Calculated properties

## B2 MnRh, +2.4% biaxial strain in the (110) plane, other dimensions held
GGA-PBEsol results
remark: without LO-TO splitting
top zone-centre optical mode: 217 cm-1

## Ti3CuAl2 (space group P2/m)
PET-OMat-S (machine-learned potential) results
remark: without LO-TO splitting
top zone-centre optical mode: 337 cm-1

## Al2B3As3Sb2 (space group Imm2), at 4 GPa
GGA-PBEsol results
remark: without LO-TO splitting
top zone-centre optical mode: 620 cm-1

## Rb₂CdF₂Cl₂ (space group #139), at 4.5 GPa
vdW-DF3-opt2 results
remark: without LO-TO splitting
top zone-centre optical mode: 404 cm-1

## AlBN₂ (space group #31)
GGA-PBEsol results
remark: without LO-TO splitting
top zone-centre optical mode: 993 cm-1

## W (space group #191)
r²SCAN results
remark: without LO-TO splitting
top zone-centre optical mode: 173 cm-1

## AlBiSe (space group P21/m), +1.2% uniaxial strain along [010]
r2SCAN+D3(BJ) results
remark: without LO-TO splitting
top zone-centre optical mode: 391 cm-1

## chalcopyrite CdSnAs₂, +1% uniaxial strain along [110]
LDA results
remark: without LO-TO splitting
top zone-centre optical mode: 226 cm-1

## K₄H₂ClBr (space group #10), -3% biaxial strain in the (001) plane
r²SCAN results
remark: without LO-TO splitting
top zone-centre optical mode: 654 cm-1

## CdI2-type HfSe₂, +4.5% shear strain between [1-100] and [0001]
HSE06+D3 results
remark: without LO-TO splitting
top zone-centre optical mode: 228 cm-1

## MgRhZn (space group #38), +2% biaxial strain in the (100) plane
r²SCAN results
remark: without LO-TO splitting
top zone-centre optical mode: 332 cm-1

## TiCr2SiC4 (space group P3m1)
r²SCAN results
remark: doubtful; without LO-TO splitting
top zone-centre optical mode: 753 cm-1